- tetragonal ScIn2AlN4 (space group I-4, No. 82): PET-OMat-S (machine-learned potential) shear modulus (Hill average) 59.21 GPa, Young's modulus (Hill average) 155.4 GPa, elastic constant C11 185.6 GPa, elastic constant C12 113.3 GPa, elastic constant C13 113.5 GPa, elastic constant C33 190.2 GPa